Computed values

According to r²SCAN+rVV10, HgYRbS3 (Cmcm) has an electron density of states mass of 0.36 m_e, an effective density of conduction states at 300 K of 5.5e+18 per cm³, a distance to the next conduction band of 0.83 eV, a hole mass of 1.4 m_e, a hole density of states mass of 2.0 m_e and an effective density of valence states at 300 K of 7.3e+19 per cm³.
At the r²SCAN+rVV10 level, C12H16Br2N4NiO4 (P2_1/c) shows an electron density of states mass of 5.4 m_e, an effective density of conduction states at 300 K of 3.1e+20 per cm³, a distance to the next conduction band of its spin of 0.00 eV, a distance to the conduction bottom of the other spin of 0.01 eV, a hole density of states mass of 15 m_e and an effective density of valence states at 300 K of 1.5e+21 per cm³.
At the r²SCAN+U level, MnY2Na3O6 (C2/m) shows an electron density of states mass of 3.5 m_e, an effective density of conduction states at 300 K of 1.7e+20 per cm³, a distance to the next conduction band of its spin of 3.01 eV, a distance to the conduction bottom of the other spin of 1.96 eV, a hole mass of 5.2 m_e and a hole density of states mass of 4.5 m_e.
At the r²SCAN+rVV10 level, C11H9ClN2O2 (P-1) shows an electron density of states mass of 4.8 m_e, an effective density of conduction states at 300 K of 2.7e+20 per cm³, a distance to the next conduction band of 0.17 eV, a hole mass of 5.7 m_e, a hole density of states mass of 6.2 m_e and an effective density of valence states at 300 K of 3.8e+20 per cm³.
According to r²SCAN+rVV10, CsRb2SbSe4 (I-4) has an electron density of states mass of 1.1 m_e, an effective density of conduction states at 300 K of 2.9e+19 per cm³, a distance to the next conduction band of 1.62 eV, a hole mass of 2.2 m_e, a hole density of states mass of 5.2 m_e and an effective density of valence states at 300 K of 3e+20 per cm³.
At the r²SCAN+rVV10 level, FrAlN4H8 (P4/n) shows an electron density of states mass of 0.37 m_e, an effective density of conduction states at 300 K of 5.6e+18 per cm³, a distance to the next conduction band of 1.35 eV, a hole mass of 7.1 m_e, a hole density of states mass of 12 m_e and an effective density of valence states at 300 K of 1e+21 per cm³.
According to r²SCAN+rVV10, AlCuBr3Cl (P1) has an electron density of states mass of 0.36 m_e, an effective density of conduction states at 300 K of 5.5e+18 per cm³, a distance to the next conduction band of 1.18 eV, a hole mass of 13 m_e, a hole density of states mass of 14 m_e and an effective density of valence states at 300 K of 1.3e+21 per cm³.
According to r²SCAN+rVV10, TcBaLi2Cl8 (P-1) has an electron density of states mass of 13 m_e, an effective density of conduction states at 300 K of 1.2e+21 per cm³, a distance to the next conduction band of its spin of 0.02 eV, a hole mass of 4.3 m_e, a hole density of states mass of 5.1 m_e and an effective density of valence states at 300 K of 2.9e+20 per cm³.
According to r²SCAN+U, CrBiO4 (Cmmm) has an electron density of states mass of 0.58 m_e, an effective density of conduction states at 300 K of 1.1e+19 per cm³, a distance to the next conduction band of its spin of 1.48 eV, a hole mass of 3.3 m_e, a hole density of states mass of 3.9 m_e and an effective density of valence states at 300 K of 1.9e+20 per cm³.
At the r²SCAN+rVV10 level, C18H6Mn3O12 (P2_1/c) shows an electron density of states mass of 3.9 m_e, an effective density of conduction states at 300 K of 1.9e+20 per cm³, a distance to the next conduction band of its spin of 0.00 eV, a distance to the conduction bottom of the other spin of 0.10 eV, a hole density of states mass of 19 m_e and an effective density of valence states at 300 K of 2.1e+21 per cm³.
According to DFT (r2SCAN), Sr7H12At2 (P-6) has an electron density of states mass of 2.8 m_e, an effective density of conduction states at 300 K of 1.2e+20 per cm³, a distance to the next conduction band of 0.14 eV, a hole mass of 2.1 m_e, a hole density of states mass of 3.6 m_e and an effective density of valence states at 300 K of 1.7e+20 per cm³.
At the DFT (r2SCAN) level, GaLi3Cs2O4 (Ibam) shows an electron density of states mass of 0.46 m_e, an effective density of conduction states at 300 K of 7.9e+18 per cm³, a distance to the next conduction band of 0.22 eV, a hole mass of 6.1 m_e, a hole density of states mass of 10 m_e and an effective density of valence states at 300 K of 8.5e+20 per cm³.
According to DFT (r2SCAN), Ca3USc2P6 (C2/m) has an electron density of states mass of 6.7 m_e, an effective density of conduction states at 300 K of 4.3e+20 per cm³, a distance to the next conduction band of 0.13 eV, a hole mass of 1.6 m_e, a hole density of states mass of 2.8 m_e and an effective density of valence states at 300 K of 1.2e+20 per cm³.
According to DFT (r2SCAN), GaAuS2 (Pc) has an electron density of states mass of 0.57 m_e, an effective density of conduction states at 300 K of 1.1e+19 per cm³, a distance to the next conduction band of 0.56 eV, a hole mass of 0.78 m_e, a hole density of states mass of 1.1 m_e and an effective density of valence states at 300 K of 3e+19 per cm³.
According to r²SCAN+rVV10, Cs3Cu2Cl5 (Pnma) has an electron density of states mass of 0.42 m_e, an effective density of conduction states at 300 K of 6.9e+18 per cm³, a distance to the next conduction band of 0.77 eV, a hole density of states mass of 21 m_e, an effective density of valence states at 300 K of 2.4e+21 per cm³ and a distance to the next valence band of 0.00 eV.
According to r²SCAN+U, V4CaO8 (C2/m) has an electron density of states mass of 5.3 m_e, an effective density of conduction states at 300 K of 3.1e+20 per cm³, a distance to the next conduction band of its spin of 0.16 eV, a distance to the conduction bottom of the other spin of 0.73 eV, a hole mass of 2.2 m_e and a hole density of states mass of 2.0 m_e.